{"formula": "AlN", "case": "W_{Al} defect, charge -1, spin 2, about Cs symmetry, nucleus: Al with 4 N at 1.85 to 1.90 Å, 3.17 Å from the atom with the most spin, mean of 2 alike", "xc": "DD-PBE0 on HSE06 geometries", "remark": "sensitive to the k-mesh; the sign means little, as η is near 1", "²⁷Al quadrupolar coupling constant [MHz]": 3.29}
{"formula": "alpha-Al2O3", "sg": "R-3c", "case": "Ir on Al's site, charge +3, spin 3/2, about C3 symmetry, nucleus: Al with 6 O at 1.78 to 2.12 Å, 2.92 Å from the atom with the most spin, mean of 3 alike", "xc": "HSE06", "²⁷Al quadrupolar coupling constant [MHz]": -4.50, "η": 0.37, "Voronoi spin population of the atom [electrons]": 0.003, "s-projected spin magnetization within the atom's PAW sphere [electrons]": 0.001, "p-orbital spin population in the atom's PAW sphere [electrons]": 0.001}